{"formula": "reaction Ru(dmbd)(CO)3* → Ru(dmbd)(CO)2* + CO* on Ru(0001) precovered with 3.8 CO per nm²", "case": "1.59 nm² cell, dmbd: 2,3-dimethylbutadiene", "xc": "harmonic transition-state theory on rev-vdW-DF2", "remark": "this method missed its lab check on clean surfaces' barriers; may be too fast, as any rise to the separated fragments isn't counted", "log10 of the reactive uptake coefficient at 300 °C, excluding site blocking by the layer": 0.0}
{"formula": "the reaction CH3CH2OH* → CH3CH2O* + H* on Mo(110) precovered with 2.7 CH2CHCH2 per nm²", "case": "1.12 nm² cell", "xc": "harmonic transition-state theory on RPBE//rev-vdW-DF2", "remark": "any barrier to entering the layer is left out", "log10 of the reactive uptake coefficient at 300 °C, excluding site blocking by the layer": -7.7}
{"formula": "the reaction CH3CH2I* → CH3CHI* + H* on Rh(111) precovered with 3.0 CH2CHCH2 per nm²", "case": "1.01 nm² cell", "xc": "harmonic transition-state theory on rev-vdW-DF2", "remark": "this method missed its lab check on clean surfaces' barriers; the barrier may be too high, as the path starts above the reactants' lowest state; any barrier to entering the layer is left out", "log10 of the reactive uptake coefficient at 300 °C, excluding site blocking by the layer": -3.1}
{"formula": "the reaction Ru(chd)(CO)3* → Ru(chd)(CO)2* + CO* on Al-terminated RuAl(100) precovered with 1.2 chd per nm²", "case": "1.61 nm² cell, chd: 1,3-cyclohexadiene", "xc": "harmonic transition-state theory on RPBE//rev-vdW-DF2", "remark": "the saddle has no imaginary mode on a rigid slab; any barrier to entering the layer is left out; DFT didn't follow the whole path; may be too fast, as any rise to the separated fragments isn't counted", "log10 of the reactive uptake coefficient at 300 °C, excluding site blocking by the layer": -22.6}
{"formula": "the reaction AlI3* → AlI2* + I* on Al/Ni-terminated NiAl(110) precovered with 1.2 iPr-amd per nm²", "case": "1.64 nm² cell, iPr-amd: N,N'-diisopropylacetamidinate", "xc": "harmonic transition-state theory on RPBE//rev-vdW-DF2", "remark": "no saddle was found on the path; may be too fast, as any rise to the separated fragments isn't counted", "log10 of the reactive uptake coefficient at 300 °C, excluding site blocking by the layer": -9.3}
{"formula": "reaction Ir(C2H4)2(Cp)* → Ir(C2H4)(Cp)* + C2H4* on Ir(211) precovered with 4.4 CO per nm²", "case": "slab cell with a surface area of 1.82 nm²", "xc": "harmonic transition-state theory on rev-vdW-DF2", "remark": "this method missed its lab check on clean surfaces' barriers; the barrier may be far too high, as the path may not begin at the reactant's lowest pose; any barrier to entering the layer is left out", "log10 of the reactive uptake coefficient at 300 °C, excluding site blocking by the layer": 0.0}
{"formula": "reaction NiCp(NO)* → Ni(NO)* + (Cp)* on Ni-terminated δ-Ni2Si(100) (axes b < a < c) precovered with 3.8 Cl per nm²", "case": "slab cell with a surface area of 1.05 nm²", "xc": "harmonic transition-state theory on r2SCAN+rVV10//rev-vdW-DF2", "remark": "the same calculation in rev-vdW-DF2 missed its lab check on clean surfaces' barriers; the barrier may be too high, as the path starts above the reactants' lowest state; the layer rearranges into a higher form than its reference, and a lower one may exist; may be too fast, as any rise to the separated fragments isn't counted", "log10 of the reactive uptake coefficient at 300 °C, excluding site blocking by the layer": 0.0}
{"formula": "the reaction Ti(CH3)2Cp2* → Ti(CH2)(CH3)Cp2* + H* on Si-terminated C54-TiSi2(111) precovered with 17.6 Ti per nm²", "case": "1.82 nm² cell", "xc": "harmonic transition-state theory on rev-vdW-DF2", "remark": "this method missed its lab check on clean surfaces' barriers; the program warned about an electronic state; may be too fast, as any rise to the separated fragments isn't counted", "common logarithm of the reaction probability per molecule striking the surface from the gas at 300 °C": 0.0}
{"formula": "step Al(N(CH3)2)3* ⟶ Al(N(CH3)2)2* + N(CH3)2* over Al/Sc-terminated Al3Sc(111) bearing 6.9 × 10¹⁴ Cl atoms cm⁻²", "case": "slab cell with a surface area of 2.03 nm²", "xc": "harmonic transition-state theory on rev-vdW-DF2", "remark": "this method missed its lab check on clean surfaces' barriers; may be too fast, as any rise to the separated fragments isn't counted", "log10 of the reactive uptake coefficient at 300 °C, excluding site blocking by the layer": -1.8}
{"formula": "the reaction SiHCl3* → SiHCl2* + Cl* on Si-terminated NbSi2(10-12) precovered with 16.9 Nb per nm²", "case": "1.53 nm² cell", "xc": "harmonic transition-state theory on RPBE//rev-vdW-DF2", "remark": "the surface itself rearranges; counts from the reactant's rearranged layer; the layer is metastable; the path may rise further; only an estimate, as no saddle converged; may be too fast, as any rise to the separated fragments isn't counted; a reactant or product has no intact minimum", "common logarithm of the reaction probability per molecule striking the surface from the gas at 300 °C": -6.1}
{"formula": "the reaction Co(acac)3* → Co(CH3C(O)CHC(CH2)O)(acac)2* + H* on Co/Si-terminated CoSi(100) precovered with 2.6 CH3 per nm²", "case": "1.56 nm² cell, acac: acetylacetonate", "xc": "harmonic transition-state theory on optB88-vdW//rev-vdW-DF2", "remark": "the same calculation in rev-vdW-DF2 missed its lab check on clean surfaces' barriers; any barrier to entering the layer is left out; may be too fast, as any rise to the separated fragments isn't counted", "log10 of the reactive uptake coefficient at 300 °C, excluding site blocking by the layer": 0.0}